DFT results

TiCo6Ge6 (space group P6/mmm), -1.5% uniaxial strain parallel to [0001] / PBEsol / V/N 12.4 Å^3/atom
InS (space group Pnnm), [010], [001] shear strain component = +4.5% / r2SCAN / computed band gap Eg 1.78 eV; vs lab value: unstrained InS (β, orthorhombic, Pnnm): band gap = 2.07 eV (indirect)
HgCd3Se2Te2 (space group P3m1) / r2SCANh / V/N 31.8 Å^3/atom
ZnWS4 (space group C2/c) / rev-vdW-DF2 / ΔEf -0.49 eV atom⁻¹
Cr3Hf2Ta3C8 (space group P2/m) / PBEsol / V/N 10.3 Å^3/atom
Nb2Cr3Ru (space group R-3m) / RPA@PBEsol (remark: doubtful: it includes the strain energy of another functional's geometry) / ΔEf -0.07 eV atom⁻¹
GeCl2Br2 (space group C2/c), at 4.5 GPa / PBEsol+D3 / V/N 23.5 Å^3/atom
CaFeSb2O6 (space group R3) / LDA / largest single-site spin moment (m_max) 3.498 μ_B